First-principles data

| formula | symmetry | system | functional | remark | result |
|---|---|---|---|---|---|
| ordered NaReAs0.5P0.5 | P4mm, No. 99 | point defect V_{As} (q = 0), +3% biaxial strain in the (001) plane, 24-atom supercell | DFT-PBE | - | mean density of states in a window of roughly ±0.4 eV centred on E_F 0.601 states/eV per atom |
| Ta3Ni2Si | Fd-3m | - | DFT (r2SCAN) | - | mean density of states in a window of roughly ±0.4 eV centred on E_F 0.778 states/eV per atom |
| Si4TaTiW2 | Pmm2, No. 25 | point defect Zn_{Si} (next to 6 Si, 2 Ta, 1 Ti and 3 W), Zn doping level: 25% | WC | - | mean density of states in a window of roughly ±0.4 eV centred on E_F 0.600 states/eV per atom |
| Co2Ta5NbS12 | P321 | - | LAK | - | mean density of states in a window of roughly ±0.4 eV centred on E_F 0.303 states/eV per atom |
| Co2NiSi6 | I4/mmm, No. 139 | point defect Pt_{Ni}, substitution level 1/5 | DFT-PBE | - | mean density of states in a window of roughly ±0.4 eV centred on E_F 0.253 states/eV per atom |
| CoFe3Ni8 | Pmmm, No. 47 | point defect Al_{Ni} (site 2 of 5), Al doping level: 12.5% | vdW-DF-cx | - | mean density of states in a window of roughly ±0.4 eV centred on E_F 0.932 states/eV per atom; spin polarization near the Fermi level -51.90 %; maximum spin magnetic moment on a single atom 2.833 μ_B |
| TiIrO4 | Cmmm | neutral N interstitial, 24-atom cell | DFT-PBEsol | - | mean density of states in a window of roughly ±0.4 eV centred on E_F 0.334 states/eV per atom |
| Co2FeNi | P4/mmm, No. 123 | - | DFT-PBE | - | mean density of states in a window of roughly ±0.4 eV centred on E_F 0.959 states/eV per atom; spin polarization near the Fermi level -54.47 %; maximum spin magnetic moment on a single atom 2.669 μ_B |
| ordered HfS0.5SeTe0.5 | P3m1, No. 156 | point defect V_{Se} (q = 0) (site 1 of 2), calculated in a cell of 24 atoms | RPBE | - | mean density of states in a window of roughly ±0.4 eV centred on E_F 0.313 states/eV per atom |
| C3HfNbTa | Imm2, No. 44 | point defect N_{C} (site 2 of 3), N doping level: 16.7% | optB88-vdW | - | mean density of states in a window of roughly ±0.4 eV centred on E_F 0.272 states/eV per atom |
| Pd5PtGe3 | Amm2 | - | DFT-PBE | - | mean density of states in a window of roughly ±0.4 eV centred on E_F 0.251 states/eV per atom; mixing enthalpy with respect to P-62m Pd2Ge and P-62m Pt2Ge -2.304 meV per atom |
| ordered Ta0.6Nb0.4C | R-3m, No. 166 | point defect B_{C} (next to 6 Nb), B doping level: 6.67% | DFT-PBE | - | mean density of states in a window of roughly ±0.4 eV centred on E_F 0.328 states/eV per atom |
| HfN3Ti2 | I4/mmm, No. 139 | point defect Ti_{Hf} (q = 0), calculated in a cell of 30 atoms | rSCAN | - | mean density of states in a window of roughly ±0.4 eV centred on E_F 0.394 states/eV per atom |
| hcp Zn | P63/mmc | (11-20) surface, 9.2 Å film | PBE+D4 | doubtful | mean density of states in a window of roughly ±0.4 eV centred on E_F 0.383 states/eV per atom |
| ordered Sn0.25Si0.25Ge0.5 | R3m, No. 160 | point defect Ga_{Sn}, substitution level 1/7 | DFT-PBEsol | - | mean density of states in a window of roughly ±0.4 eV centred on E_F 0.121 states/eV per atom |
| Nb3S8Sn | Imm2, No. 44 | point defect V_{Nb} (q = 0) (site 2 of 2), calculated in a cell of 24 atoms | DFT-PBE | doubtful | mean density of states in a window of roughly ±0.4 eV centred on E_F 0.458 states/eV per atom |